Calculated properties

| compound | system | functional | remark | result |
|---|---|---|---|---|
| amorphous GaZnO_x (Ga/Zn = 1/2) | O atom (neighbours Ga at 1.87 Å (which has 4 O), Zn at 1.95 Å (4 O), Zn at 2.01 Å (4 O), Zn at 2.05 Å (4 O)), quenched sample no. 1, free of defects | r²SCAN | not checked against measurements; a learned potential made the glass | initial-state oxygen 1s core-electron binding energy minus its mean value in the film without defects 0.46 eV |
| amorphous GaZnO_x (Ga/Zn = 2/1) | O atom (bonded to 2 Ga and 2 Zn; 2.98 Å from the defect) at an O vacancy holding one H (charge -1; as H on metal; the missing O was bonded to 3 Ga; nearest metals Ga at 1.8 Å, Ga at 2.4 Å, Ga at 2.5 Å, Ga at 2.6 Å and Zn at 3.0 Å) | r²SCAN | not checked against measurements; a learned potential made the glass; metals trap two of the electrons, and in HSE06 such forms are almost never as stable as charge +1; without the cell's charged background, about 0.2 eV higher per unit of positive charge; with the core hole its sign may differ | initial-state oxygen 1s core-electron binding energy minus its mean value in the film without defects -0.06 eV; O 1s BE shift (initial state only, same atom, defective minus pristine) -0.15 eV |
| amorphous GaZnO_x (Ga/Zn = 1/1) | O atom (bonded to 1 Ga and 3 Zn; 3.45 Å from the defect) at interstitial H (charge -1; as H on metal; nearest metals Zn at 1.7 Å, Zn at 1.9 Å, Ga at 2.4 Å, Ga at 3.2 Å and Zn at 3.3 Å) | r²SCAN | not checked against measurements; a learned potential made the glass; usually not the lowest form at this charge; without the cell's charged background, about 0.2 eV higher per unit of positive charge; with the core hole its sign may differ | initial-state oxygen 1s core-electron binding energy minus its mean value in the film without defects 0.20 eV; O 1s BE shift (initial state only, same atom, defective minus pristine) 0.00 eV |
| amorphous InZnO_x (In/Zn = 1/3) | O atom (bonded to 1 In and 3 Zn; 3.80 Å from the defect) at an O vacancy holding two H (charge +2; as one H on metal and a hydroxyl; the missing O was bonded to 1 In and 3 Zn; nearest metals Zn at 2.0 Å, Zn at 2.3 Å, Zn at 2.4 Å, In at 2.4 Å and Zn at 3.2 Å) | r²SCAN | not checked against measurements; a learned potential made the glass; without the cell's charged background, about 0.2 eV higher per unit of positive charge; with the core hole its sign may differ | initial-state oxygen 1s core-electron binding energy minus its mean value in the film without defects -0.09 eV; O 1s BE shift (initial state only, same atom, defective minus pristine) 0.00 eV |
| amorphous In-Ga-Zn oxide (In:Ga:Zn = 5:1:6) | O atom (bonded to 4 In; 2.91 Å from the defect) at interstitial H (charge -1; as a hydroxyl; nearest metals Zn at 2.3 Å, In at 2.6 Å, In at 2.8 Å, Zn at 2.9 Å and In at 2.9 Å) | r²SCAN | not checked against measurements; a learned potential made the glass; it may ionize in a larger cell; metals trap two of the electrons, and in HSE06 such forms are almost never as stable as charge +1; without the cell's charged background, about 0.2 eV higher per unit of positive charge; with the core hole its sign may differ | initial-state oxygen 1s core-electron binding energy minus its mean value in the film without defects -0.12 eV; O 1s BE shift (initial state only, same atom, defective minus pristine) -0.10 eV |
| amorphous InGaO_x (In/Ga = 3/1) | O atom (bonded to 4 In; 3.26 Å from the defect) at an O vacancy holding one H (charge +1; as H on metal; the missing O was bonded to 3 In; nearest metals In at 2.0 Å, In at 2.1 Å, In at 2.2 Å, In at 3.7 Å and In at 3.7 Å) | r²SCAN | not checked against measurements; a learned potential made the glass; without the cell's charged background, about 0.2 eV higher per unit of positive charge; with the core hole its sign may differ | initial-state oxygen 1s core-electron binding energy minus its mean value in the film without defects -0.04 eV; O 1s BE shift (initial state only, same atom, defective minus pristine) 0.18 eV |
| InGaZnO4 (amorphous, quench rate = 3 K/ps) | O atom (neighbours Ga at 1.87 Å (which has 4 O), Zn at 2.12 Å (5 O), In at 2.19 Å (5 O), In at 2.33 Å (5 O); 2.49 Å from the defect) at interstitial H (charge -1; as H on metal; nearest metals In at 1.9 Å, In at 2.0 Å, Ga at 2.7 Å, Ga at 2.8 Å and Zn at 3.0 Å) | r²SCAN | not checked against measurements; a learned potential made the glass; usually not the lowest form at this charge; without the cell's charged background, about 0.2 eV higher per unit of positive charge; with the core hole its sign may differ | initial-state oxygen 1s core-electron binding energy minus its mean value in the film without defects -0.05 eV; O 1s BE shift (initial state only, same atom, defective minus pristine) -0.35 eV |
| amorphous In-Ga-Zn oxide (In:Ga:Zn = 2:2:1) | O atom (bonded to 2 In and 1 Ga; 3.05 Å from the defect) at interstitial H (charge -1; as H on metal; nearest metals Zn at 1.6 Å, In at 2.0 Å, In at 3.3 Å, Ga at 3.4 Å and In at 3.6 Å) | r²SCAN | not checked against measurements; a learned potential made the glass; usually not the lowest form at this charge; includes a lasting rearrangement of the glass; without the cell's charged background, about 0.2 eV higher per unit of positive charge; with the core hole its sign may differ | initial-state oxygen 1s core-electron binding energy minus its mean value in the film without defects -0.28 eV; O 1s BE shift (initial state only, same atom, defective minus pristine) -0.14 eV |
| amorphous In-Zn oxide (In:Zn = 1:1) | O atom (bonded to 2 In and 2 Zn; to 3 In and 1 Zn without the defect; 2.13 Å from the defect) at an O vacancy (charge +2; the missing O was bonded to 2 In and 2 Zn; nearest metals Zn at 2.1 Å, In at 2.3 Å, In at 2.5 Å, Zn at 3.0 Å and Zn at 3.1 Å) | r²SCAN | not checked against measurements; a learned potential made the glass; without the cell's charged background, about 0.2 eV higher per unit of positive charge; with the core hole its sign may differ | initial-state oxygen 1s core-electron binding energy minus its mean value in the film without defects 0.27 eV; O 1s BE shift (initial state only, same atom, defective minus pristine) 0.27 eV |
| amorphous InZnO_x (In/Zn = 5/1) | O atom (bonded to 3 In and 1 Zn; to 4 In without the defect; 3.46 Å from the defect) at an O vacancy (charge 0; the missing O was bonded to 4 In; nearest metals In at 1.8 Å, In at 2.0 Å, In at 2.8 Å, In at 2.8 Å and In at 3.7 Å) | r²SCAN | not checked against measurements; a learned potential made the glass; the structure isn't a minimum in HSE06; it may ionize in a larger cell; includes a lasting rearrangement of the glass; with the core hole its sign may differ | initial-state oxygen 1s core-electron binding energy minus its mean value in the film without defects -0.51 eV; O 1s BE shift (initial state only, same atom, defective minus pristine) -0.14 eV |
| amorphous 5:1:3 indium-gallium-zinc oxide | O atom (bonded to 2 In, 1 Ga and 1 Zn; 3.22 Å from the defect) at an O vacancy (charge +2; the missing O was bonded to 2 In, 1 Ga and 1 Zn; nearest metals In at 2.3 Å, In at 2.3 Å, Zn at 2.5 Å, Ga at 2.9 Å and In at 3.3 Å) | r²SCAN | not checked against measurements; a learned potential made the glass; the structure isn't a minimum in HSE06; includes a lasting rearrangement of the glass; without the cell's charged background, about 0.2 eV higher per unit of positive charge; with the core hole its sign may differ | initial-state oxygen 1s core-electron binding energy minus its mean value in the film without defects 0.69 eV; O 1s BE shift (initial state only, same atom, defective minus pristine) 0.06 eV |
| amorphous In-Ga-Zn oxide (In:Ga:Zn = 1:3:6) | O atom (bonded to 1 Ga and 3 Zn; 2.47 Å from the defect) at interstitial H (charge -1; as a hydroxyl; nearest metals Zn at 2.3 Å, Zn at 2.4 Å, Ga at 2.4 Å, Zn at 2.7 Å and Zn at 2.9 Å) | r²SCAN | not checked against measurements; a learned potential made the glass; metals trap two of the electrons, and in HSE06 such forms are almost never as stable as charge +1; without the cell's charged background, about 0.2 eV higher per unit of positive charge; with the core hole its sign may differ | initial-state oxygen 1s core-electron binding energy minus its mean value in the film without defects -0.07 eV; O 1s BE shift (initial state only, same atom, defective minus pristine) 0.01 eV |
| amorphous InZnO_x (In/Zn = 1/2) | O vacancy holding one H (charge +1) | r²SCAN | not checked against measurements; a learned potential made the glass; without the cell's charged background, about 0.2 eV higher per unit of positive charge; with the core hole its sign may differ; some sites include a lasting rearrangement of the glass | initial-state O 1s ⟨EB(with defect) − EB(without defect)⟩ over the same O atoms within 4 Å of the defect (average of 6 sites) 0.10 eV; initial-state ΔEB(O 1s) (mean for the defect's O neighbors within 4 Å, referenced to the same atoms in the defect-free cell, lowest of 6 sites) -0.08 eV; initial-state O 1s core-level shift (CLS) in binding energy, averaged over O within a 4 Å radius of the defect versus the same atoms in the pristine host, highest among 6 defect sites 0.21 eV |
| amorphous 4:2:3 indium-gallium-zinc oxide | O atom (bonded to 2 In, 1 Ga and 1 Zn; 3.40 Å from the defect) at interstitial H (charge -1; as H on metal; nearest metals In at 1.7 Å, In at 2.1 Å, Zn at 2.9 Å, Ga at 3.0 Å and In at 3.1 Å) | r²SCAN | not checked against measurements; a learned potential made the glass; usually not the lowest form at this charge; without the cell's charged background, about 0.2 eV higher per unit of positive charge; with the core hole its sign may differ | initial-state oxygen 1s core-electron binding energy minus its mean value in the film without defects 0.13 eV; O 1s BE shift (initial state only, same atom, defective minus pristine) 0.02 eV |
| amorphous 1:2:1 indium-gallium-zinc oxide | O atom (bonded to 2 Ga and 1 Zn; 3.58 Å from the defect) at an O vacancy (charge +2; the missing O was bonded to 2 In and 1 Ga; nearest metals Ga at 2.0 Å, In at 2.0 Å, In at 2.9 Å, In at 3.4 Å and Ga at 3.5 Å) | r²SCAN | not checked against measurements; a learned potential made the glass; includes a lasting rearrangement of the glass; without the cell's charged background, about 0.2 eV higher per unit of positive charge; with the core hole its sign may differ | initial-state oxygen 1s core-electron binding energy minus its mean value in the film without defects 0.05 eV; O 1s BE shift (initial state only, same atom, defective minus pristine) -0.14 eV |
| amorphous 3:1:2 indium-gallium-zinc oxide | O atom (bonded to 3 In and 1 Zn; to 4 In without the defect; 3.77 Å from the defect) at an O vacancy holding one H (charge +1; as H on metal; the missing O was bonded to 2 In and 2 Zn; nearest metals Zn at 1.8 Å, In at 2.1 Å, In at 2.5 Å, Zn at 2.6 Å and In at 3.1 Å) | r²SCAN | not checked against measurements; a learned potential made the glass; without the cell's charged background, about 0.2 eV higher per unit of positive charge; with the core hole its sign may differ | initial-state oxygen 1s core-electron binding energy minus its mean value in the film without defects 0.06 eV; O 1s BE shift (initial state only, same atom, defective minus pristine) 0.34 eV |
| amorphous 1:3:2 indium-gallium-zinc oxide | O atom (bonded to 1 Ga and 2 Zn; 2.84 Å from the defect) at interstitial H (charge +1; as a hydroxyl; nearest metals Zn at 2.4 Å, Zn at 2.5 Å, In at 2.6 Å, Ga at 2.6 Å and In at 2.7 Å) | r²SCAN | not checked against measurements; a learned potential made the glass; without the cell's charged background, about 0.2 eV higher per unit of positive charge; with the core hole its sign may differ | initial-state oxygen 1s core-electron binding energy minus its mean value in the film without defects -0.65 eV; O 1s BE shift (initial state only, same atom, defective minus pristine) 0.06 eV |
| amorphous 2:3:1 indium-gallium-zinc oxide | O atom (bonded to 1 In and 2 Ga; 3.34 Å from the defect) at interstitial H (charge -1; as a hydroxyl; nearest metals Ga at 2.5 Å, Ga at 2.7 Å, In at 2.8 Å, In at 3.0 Å and Ga at 3.2 Å) | r²SCAN | not checked against measurements; a learned potential made the glass; it may ionize in a larger cell; metals trap two of the electrons, and in HSE06 such forms are almost never as stable as charge +1; without the cell's charged background, about 0.2 eV higher per unit of positive charge; with the core hole its sign may differ | initial-state oxygen 1s core-electron binding energy minus its mean value in the film without defects -0.20 eV; O 1s BE shift (initial state only, same atom, defective minus pristine) 0.06 eV |
| amorphous 1:4:1 indium-gallium-zinc oxide | O atom (bonded to 1 In and 2 Ga; 2.03 Å from the defect) at an O vacancy (charge +2; the missing O was bonded to 1 In and 2 Ga; nearest metals Ga at 1.7 Å, Ga at 2.1 Å, In at 2.8 Å, Zn at 3.0 Å and Ga at 3.4 Å) | r²SCAN | not checked against measurements; a learned potential made the glass; without the cell's charged background, about 0.2 eV higher per unit of positive charge; with the core hole its sign may differ | initial-state oxygen 1s core-electron binding energy minus its mean value in the film without defects 0.19 eV; O 1s BE shift (initial state only, same atom, defective minus pristine) -0.08 eV |
| amorphous In-Ga-Zn oxide (In:Ga:Zn = 1:1:4) | O atom (bonded to 2 Ga and 1 Zn; 3.56 Å from the defect) at interstitial H (charge -1; as a hydroxyl; nearest metals Ga at 2.5 Å, Zn at 2.6 Å, Zn at 2.6 Å, In at 2.6 Å and Zn at 2.7 Å) | r²SCAN | not checked against measurements; a learned potential made the glass; it may ionize in a larger cell; metals trap two of the electrons, and in HSE06 such forms are almost never as stable as charge +1; without the cell's charged background, about 0.2 eV higher per unit of positive charge; with the core hole its sign may differ | initial-state oxygen 1s core-electron binding energy minus its mean value in the film without defects 0.12 eV; O 1s BE shift (initial state only, same atom, defective minus pristine) -0.11 eV |
| amorphous InGaO_x (In/Ga = 1/1) | O atom (bonded to 2 In and 2 Ga; 2.68 Å from the defect) at interstitial H (charge -1; as H on metal; nearest metals In at 1.8 Å, Ga at 2.3 Å, Ga at 2.9 Å, In at 3.0 Å and Ga at 3.2 Å) | r²SCAN | not checked against measurements; a learned potential made the glass; usually not the lowest form at this charge; without the cell's charged background, about 0.2 eV higher per unit of positive charge; with the core hole its sign may differ | initial-state oxygen 1s core-electron binding energy minus its mean value in the film without defects -0.23 eV; O 1s BE shift (initial state only, same atom, defective minus pristine) -0.03 eV |
| amorphous InZnO_x (In/Zn = 1/5) | O atom (bonded to 1 In and 2 Zn; 3.12 Å from the defect) at interstitial H (charge +1; as a hydroxyl; nearest metals Zn at 2.5 Å, Zn at 2.5 Å, Zn at 2.5 Å, Zn at 2.6 Å and Zn at 2.7 Å) | r²SCAN | not checked against measurements; a learned potential made the glass; without the cell's charged background, about 0.2 eV higher per unit of positive charge; with the core hole its sign may differ | initial-state oxygen 1s core-electron binding energy minus its mean value in the film without defects -0.06 eV; O 1s BE shift (initial state only, same atom, defective minus pristine) 0.18 eV |
| amorphous 2:1:2 indium-gallium-zinc oxide | O atom (bonded to 3 In; 3.94 Å from the defect) at interstitial H (charge +1; as a hydroxyl; nearest metals Ga at 2.4 Å, In at 2.4 Å, In at 2.7 Å, Zn at 2.8 Å and Zn at 3.0 Å) | r²SCAN | not checked against measurements; a learned potential made the glass; without the cell's charged background, about 0.2 eV higher per unit of positive charge; with the core hole its sign may differ | initial-state oxygen 1s core-electron binding energy minus its mean value in the film without defects -0.26 eV; O 1s BE shift (initial state only, same atom, defective minus pristine) 0.12 eV |
| amorphous 2:1:1 indium-gallium-zinc oxide | O atom (of a hydroxyl; neighbours Zn at 2.04 Å (which has 4 O), In at 2.14 Å (6 O), Ga at 2.18 Å (5 O); H at 1.022 Å; 1.02 Å from the defect) at interstitial H (charge +1; as a hydroxyl; nearest metals Zn at 2.4 Å, Ga at 2.5 Å, In at 2.6 Å, In at 2.7 Å and In at 2.7 Å) | r²SCAN | not checked against measurements; a learned potential made the glass; without the cell's charged background, about 0.2 eV higher per unit of positive charge; with the core hole its sign may differ | initial-state oxygen 1s core-electron binding energy minus its mean value in the film without defects 0.82 eV; O 1s BE shift (initial state only, same atom, defective minus pristine) 1.21 eV |